DFT results

1. Ni2PdPt2Fe5 (Pmmm): EAM (force field) (remark: without LO-TO splitting) highest Γ-point phonon frequency 273 cm⁻¹
2. MoMg3N3 (Cmcm): PET-OMAD-S (machine-learned potential) (remark: without LO-TO splitting) highest Γ-point phonon frequency 839 cm⁻¹
3. Hf2Co3Si4 (P21/c): PBEsol (remark: without LO-TO splitting) highest Γ-point phonon frequency 456 cm⁻¹
4. AgCu9 (Cmmm): EAM (force field) (remark: without LO-TO splitting) highest Γ-point phonon frequency 249 cm⁻¹
5. Cu4Mn3Ge2 (P-62m): SevenNet-0 (machine-learned potential) (remark: without LO-TO splitting) highest Γ-point phonon frequency 200 cm⁻¹
6. Zn5Cu4Rh (P4/mmm): MACE-MPA-0 (machine-learned potential) (remark: without LO-TO splitting) highest Γ-point phonon frequency 189 cm⁻¹
7. RhIrGe4 (I41/amd): PBEsol (remark: without LO-TO splitting) highest Γ-point phonon frequency 216 cm⁻¹
8. Au4MnY (P4/mmm): MACE-MPA-0 (machine-learned potential) (remark: without LO-TO splitting) highest Γ-point phonon frequency 175 cm⁻¹
9. Pt2PdCu3 (P4/mmm): EAM (force field) (remark: without LO-TO splitting) highest Γ-point phonon frequency 241 cm⁻¹
10. NiLaSiN (P4/nmm): PBEsol (remark: without LO-TO splitting) highest Γ-point phonon frequency 742 cm⁻¹
11. Mg2Ca6N (Fm-3m): PET-OMat-S (machine-learned potential) (remark: without LO-TO splitting) highest Γ-point phonon frequency 305 cm⁻¹
12. NbScSi (P4/nmm): PET-OMAD-S (machine-learned potential) (remark: without LO-TO splitting) highest Γ-point phonon frequency 324 cm⁻¹
13. AgCoRu2 (P3m1): r²SCAN (remark: without LO-TO splitting) highest Γ-point phonon frequency 282 cm⁻¹
14. NiFe2Mn (R-3m): PET-OMat-S (machine-learned potential) (remark: without LO-TO splitting) highest Γ-point phonon frequency 265 cm⁻¹
15. SnAg2BeS4 (I-4): PET-MAD-S 1.6 (machine-learned potential) (remark: without LO-TO splitting) highest Γ-point phonon frequency 520 cm⁻¹
16. K2N2Cl (C2/m): PBEsol (remark: without LO-TO splitting) highest Γ-point phonon frequency 1896 cm⁻¹